## rhombohedral AlGa3O8Zn2 (R-3m)
PBE0@PBE results
calculated direct band gap: 5.495 eV

## trigonal S3SeSnTi (P3m1)
DFT-r2SCAN results
remark: doubtful: the gap is so narrow that the bands may be crossed or inverted
calculated direct band gap: 0.282 eV

## trigonal LuO3Y (P3m1), at the lattice parameters of LaYO3
PW91 results
calculated direct band gap: 3.440 eV

## KSbF6 (P42/mcm), at 5 GPa
HSE06@PBE results
calculated direct band gap: 7.683 eV

## luzonite AlAs4Ga3
DFT-PBEsol results
calculated direct band gap: 0.745 eV
expt.: Ga0.75Al0.25As (alloy, F-43m): band gap 1.81 eV (film, 300 K, direct, reflectivity)

## SSeSn2, sheet
HSE06@PBE results
calculated direct band gap: 1.463 eV

## Ta3O7F (Cmmm)
HSE06@PBE results
calculated direct band gap: 4.672 eV

## clausthalite (PbSe)
rev-vdW-DF2 results
calculated direct band gap: 0.341 eV
expt.: smallest direct gap 0.29 eV (rocksalt, 300 K)